DFT results

Zn0.4375Cd0.5625Se–Hg0.3125Cd0.0625Mg0.625S0.3125Se0.6875 heterointerface, strained to InP (001) / HSE06+SOC / conduction-band edge of the second layer above that of the first layer: -0.0107 eV / valence-band edge of the first layer above that of the second layer: 0.394 eV / computed band gap of the first layer: 1.68 eV / computed band gap of the second layer: 2.07 eV
LaGa0.75Sc0.25O3–SrSnO3 heterointerface, strained to SrHf0.5Ge0.5O3 (001) / a dielectric-dependent hybrid+SOC (remark: this method failed a lab check: barrier for electrons) / conduction-band edge of the second layer above that of the first layer: -2.59 eV
β-In0.25Ga1.75O3/β-Al0.25Ga1.75O3 on β-Al0.25Ga1.75O3(010) / a dielectric-dependent hybrid+SOC / conduction-band edge of the second layer above that of the first layer: 0.481 eV / computed band gap of the first layer: 4.88 eV / computed band gap of the second layer: 5.31 eV
SrZrO3–SrZr0.25Sn0.75O3 heterointerface, strained to SrZr0.25Sn0.75O3 (001) / a dielectric-dependent hybrid+SOC (remark: this method failed a lab check: barrier for electrons) / conduction-band edge of the second layer above that of the first layer: -0.656 eV